Simulation summary

r2SCAN+D3(BJ)-ATM gives a neutral Rh antisite on the Zn site in Ca2Rh3Zn (space group R-3m) (24-atom cell) a mean density of states in a window of roughly ±0.4 eV centred on EF of 0.682 states/eV per atom.
r2SCAN+D3(BJ) gives the (10-10) surface of YZrP2 (space group R-3m) (8.8 Å film) a mean density of states in a window of roughly ±0.2 eV centred on EF of 0.457 states/eV per atom.
TM gives the (10-11) surface of PtAu2 (space group P-3m1) (11.6 Å film) a computed energy gap of 0.0 eV.
TM gives Rh replacing Zn in CZTS (space group I-42m) (1 in 4) (remark: doubtful: it includes the strain energy of another functional's geometry) a substitution energy E_sub of 2.1 eV.